Calculated properties

1. BiMnSbO6 (space group P-31c, trigonal): r2SCAN+U vib. free energy (50 K) 69 meV per atom, vib. free energy (100 K) 67 meV per atom, vib. free energy (200 K) 58 meV per atom, vib. free energy (298 K) 41 meV per atom, vib. free energy (600 K) -44 meV per atom, vib. free energy (1000 K) -212 meV per atom
2. NiTi3V2(PO4)6 (space group R3, rhombohedral): r2SCAN+U vib. free energy (50 K) 92 meV per atom, vib. free energy (100 K) 91 meV per atom, vib. free energy (200 K) 85 meV per atom, vib. free energy (298 K) 72 meV per atom, vib. free energy (600 K) 2 meV per atom, vib. free energy (1000 K) -142 meV per atom
3. CsCl-type LaIn (space group Pm-3m, cubic): r2SCAN vib. free energy (50 K) 14 meV per atom, vib. free energy (100 K) 4 meV per atom, vib. free energy (200 K) -30 meV per atom, vib. free energy (298 K) -76 meV per atom, vib. free energy (600 K) -263 meV per atom, vib. free energy (1000 K) -571 meV per atom
4. ZnGa2SeS3 (space group P1): r2SCAN vib. free energy (50 K) 39 meV per atom, vib. free energy (100 K) 35 meV per atom, vib. free energy (200 K) 19 meV per atom, vib. free energy (298 K) -7 meV per atom, vib. free energy (600 K) -129 meV per atom, vib. free energy (1000 K) -349 meV per atom